{"formula": "Nb2Mo3", "sg": "R-3m", "case": "(10-11) surface, 11.2 Å film", "xc": "DFT-PBEsol", "work function [eV]": 3.52}
{"formula": "HfRhCoIn", "sg": "I-4m2, No. 119", "case": "substitutional Cu impurity at the Rh site (Cu(Rh)), 1/8 substitution", "xc": "MACE-MPA-0 (machine-learned potential)", "energy of substitution [eV]": 1.26}
{"formula": "WMoSTeSe2", "sg": "Cm, No. 8", "xc": "vdW-DF-C09", "computed energy band gap [eV]": 0.90}
{"formula": "LiFe2P2", "sg": "Fmmm, No. 69", "xc": "SevenNet-0 (machine-learned potential)", "volume [Å3/atom]": 12.8}
{"formula": "Ta2V3Ni", "sg": "R-3m", "xc": "DFT (r2SCAN)", "electronic density of states near the Fermi level (within about 0.4 eV) [states/eV per atom]": 1.061}
{"formula": "TiTaMnIr(110) slab", "sg": "F-43m, No. 216", "case": "slab thickness = 6.5 Å", "xc": "DFT (r2SCAN)", "remark": "doubtful", "electronic density of states near the Fermi level (within about 0.2 eV) [states/eV per atom]": 0.735, "spin polarisation of the electronic states near the Fermi level [%]": -29.58, "largest local spin magnetic moment μ_spin [μB]": 2.978}
{"formula": "Co12Ni3Pd", "sg": "P-6m2, No. 187", "xc": "DFT-PBEsol", "volume [Å3/atom]": 10.7}
{"formula": "In3SeF7", "sg": "P3m1", "xc": "rVV10", "volume [Å3/atom]": 21.1}
{"formula": "Rb2CuTaSe4(010) slab", "sg": "Fddd, No. 70", "case": "slab thickness = 6.9 Å", "xc": "hybrid DFT (HSE06)", "electron affinity χ [eV]": 2.15}
{"formula": "Ni2PtF8", "case": "(001) film, about 8 Å thick (on the ordered crystal's own axes), with Br for the outermost F", "xc": "hybrid DFT (HSE06)", "largest local spin magnetic moment μ_spin [μB]": 1.777}
{"formula": "CaRh2", "sg": "Fd-3m, No. 227", "case": "neutral Rh vacancy (V(Rh)), 24-atom supercell, Ca-rich conditions", "xc": "PET-OMat-S (machine-learned potential)", "ΔE_f [eV]": 0.86}
{"formula": "Ba2Si(001) slab", "sg": "Pnma, No. 62", "case": "slab thickness = 14.9 Å", "xc": "vdW-DF3-opt1", "surface energy per unit area [J/m^2]": 0.55}
{"formula": "CaAl2Te4(100) slab", "sg": "P4/nbm, No. 125", "case": "slab thickness = 8.0 Å", "xc": "hybrid DFT (HSE06)", "mean NN distance [Å]": 2.713, "geometric slab thickness excluding atomic radii [Å]": 7.077, "shortest nearest-neighbor distance [Å]": 2.605}
{"formula": "KRbReBr6", "sg": "F-43m, No. 216", "xc": "mTASK", "remark": "not the ground state; doubtful", "effective mass of electrons [m₀]": 1.79}
{"formula": "AuAgIn", "sg": "I4mm, No. 107", "xc": "MACE-MPA-0 (machine-learned potential)", "C44 [GPa]": 23.53, "Poisson's ratio (Hill)": 0.415}
{"formula": "InAlSe2", "sg": "C2/c", "xc": "PET-OMat-S (machine-learned potential)", "volume [Å3/atom]": 28.7}
{"formula": "ScRh2Pt", "sg": "P4/mmm, No. 123", "xc": "OFR2", "electronic density of states near the Fermi level (within about 0.4 eV) [states/eV per atom]": 0.863}
{"formula": "TiTa5C3", "sg": "R3, No. 146", "case": "substitutional Mo impurity at the Ta site (Mo(Ta)) (site 2 of 3), 1/20 substitution", "xc": "hybrid DFT (HSE06)", "electronic density of states near the Fermi level (within about 0.4 eV) [states/eV per atom]": 0.245}
{"formula": "MgRuNiGa", "sg": "F-43m", "case": "(110) surface, 4.2 Å film", "xc": "HISS", "remark": "doubtful: it includes the strain energy of another functional's geometry", "surface energy per unit area [J/m^2]": 1.72}
{"formula": "CoCl3", "case": "neutral Cl vacancy (V(Cl)) in a sheet, 32-atom supercell, Cl-rich conditions", "xc": "mBEEF", "remark": "doubtful: it includes the strain energy of another functional's geometry", "ΔE_f [eV]": 7.13}
{"formula": "AgIrAu10", "sg": "P-1, No. 2", "xc": "DFT-PBEsol", "speed of sound (longitudinal, polycrystalline) [km s⁻¹]": 3.452, "transverse wave speed c_T in a polycrystalline solid [km s⁻¹]": 1.318, "Debye temperature from elastic constants [K]": 174.1}
{"formula": "TiNiSnS3", "case": "ultrathin sheet", "xc": "mBEEF", "electronic density of states near the Fermi level (within about 0.4 eV) [states/eV per atom]": 0.305}
{"formula": "IrAl2", "sg": "Cmcm", "xc": "DFT-PBEsol", "ΔH_f [eV atom⁻¹]": -0.77}
{"formula": "TaNb6C3N4", "sg": "Cm, No. 8", "case": "substitutional Cl impurity at the N site (Cl(N)) (site 4 of 4), 1/12 substitution", "xc": "vdW-DF-cx", "electronic density of states near the Fermi level (within about 0.4 eV) [states/eV per atom]": 0.435}